Simulation summary

HgBi2F8 in C2/m | SevenNet-l3i5 (machine-learned potential) | enthalpy of formation -2.18 eV per atom
ScBC in P63/mmc | RPA@r2SCAN | enthalpy of formation -0.64 eV per atom
CaAuSi in P4/nmm | r2SCAN | N(E) within ~0.2 eV of E_F 0.516 states/eV per atom | Drude ħω_p (rms average over x, y and z) 3.945 eV | bare in-plane plasma frequency ω_p,ab 4.412 eV | intraband plasma frequency ω_p (E ∥ c) 2.786 eV | direction-averaged ρλ 16.46 10⁻¹⁶ Ω m² | ρλ figure of merit for basal-plane transport 13.22 10⁻¹⁶ Ω m²
W4S5Se3 in P3m1, at 0.5 GPa | HSE06+D3(BJ) | wavenumber of the lowest-lying optical phonon at the Brillouin zone centre (negative if imaginary) 23.86 cm^-1